DFT results

Task: estimate the r2SCAN meta-GGA result for a Si vacancy with added 2 H near the interface of HfO2/SiO2 on Si0.75Ge0.25(001) strained to Si (d = 3.1 Å into Si0.75Ge0.25, measured from interface 1 (SiO2 on the upper (001) face of Si0.75Ge0.25)) (remark: one site in one model; the defect moves or rebonds away from this site; not checked against measurements).
Answer: binding energy (positive if bound) relative to 2 separate atoms of interstitial H 6.6 Å into the Si0.75Ge0.25 (Fermi level at mid-gap of Si0.75Ge0.25) 4.59 eV and binding energy (positive if bound) relative to 2 separate atoms of interstitial H 6.6 Å into the Si0.75Ge0.25 (Fermi level at the CBM of Si0.75Ge0.25) 3.51 eV